Calculated properties

* an isolated pair of neutral Si and Cs atoms, lowest electronic state found, head-on collision, by centre-of-mass energy: scalar-relativistic LDA (remark: not checked against measurements) closest-approach distance at 1 eV 2.142 Å, closest-approach distance at 3 eV 1.973 Å, closest-approach distance at 10 eV 1.713 Å, closest-approach distance at 30 eV 1.439 Å, closest-approach distance at 100 eV 1.111 Å, closest-approach distance at 300 eV 0.815 Å
* aqueous [CoF4]²⁻ ion, tetrahedral, quartet: B3LYP-D4/C-PCM with no outer waters vibrational zero-point energy 13.3 kJ/mol, harmonic symmetric stretching wavenumber νs(Co–ligand) 434 1/cm, Co coordination number 4
* Si–C bond cleavage in the SiC or SiCO cluster model SiF3-CH2SiH3 by F⁻ in aqueous solution, 3 added explicit waters, c(etchant) = 1 mol/L, associative path instead of the lowest path located: r2SCAN-D4/SMD//B3LYP-D4 (remark: this method missed its lab check; rough, as a constrained structure stands in for a saddle) largest free energy barrier at 25 °C measured from the reactants or any preceding minimum 113.2 kJ/mol
* clean Ru(0001), reaction RuCpEt(CO)2 → C9H9O2Ru* + H* (by C-H scission; RuCpEt(CO)2 = dicarbonyl(cyclopentadienyl)(ethyl)ruthenium) at a full inhibitor layer of (dimethylamino)trimethylsilane (bound by SiMe3(NMe2) → SiC5H14N* + ½ H2; 1.9 per nm²), in-plane cell area 1.57 nm², pressure of the gas 10 Pa: transition-state theory on optB88-vdW//r2SCAN+rVV10 (remark: not checked against measurements; an unconfirmed saddle; the inhibitors move aside, over an unknown barrier; with estimated vibrations) log10 k_fwd (k_fwd in s⁻¹, adsorbed reactant) at 250 °C 3.3
* orthorhombic Pca2_1 Hf0.5Zr0.5O2 with Al and Si on 12.5% and 6.25% of the cation sites and compensating V_O on 3.12% of the O sites, zero stress, one Hf13Zr13Al4Si2O62 special quasirandom structure (SQS): r2SCAN+rVV10 (remark: the polar phase is strongly distorted) ECN of Al 5.3, mean bond length at Al sites 1.925 Å, ECN of Hf 6.0, mean bond length at Hf sites 2.097 Å, ECN of Zr 6.3, mean bond length at Zr sites 2.125 Å
* Ti at the Σ5 (001) twist grain boundary in fcc Rh, substituting for Rh, 2.77 solute atoms per nm²: r²SCAN (remark: the solute changed the boundary's structure) nearest-neighbour Ti–Rh spacing (minimum) 2.60 Å, q_Bader(Ti solute) 1.57 e, dilation normal to the GB plane relative to the clean GB 0.01 Å
* Si-O bond breaking by aqueous HF/H3PO4 etchant in the Si(CH3)(OH)2-OSiH3 cluster model of low-k carbon-doped oxide, reactants plus 3 explicit H2O, preformed etchant complex conc. 1 M, associative mechanism: PBE0-D3(BJ)/SMD//B3LYP-D4 (remark: this method missed its lab check; the change with temperature is unreliable) log10 of the per-bond transition state theory rate in s⁻¹ at 80 °C with 1 M preformed etchant complex 1.3, log10 of the per-bond transition state theory rate in s⁻¹ at 160 °C with 1 M preformed etchant complex 1.4
* cubic Ag (space group Fm-3m), free-standing 1.03 nm diameter [110] nanowire, longitudinal transport at 300 K, 14 atoms per period: PBEsol on rescaled r2SCAN geometries (remark: not checked against measurements) ballistic conductance Gb 9.98 G₀, ballistic electrical conductance divided by cross-section area 0.951 ×10¹⁵ S/m², ballistic conductance per area normalized to the bulk value 1.03, conductivity relative to bulk at the same constant relaxation time 0.977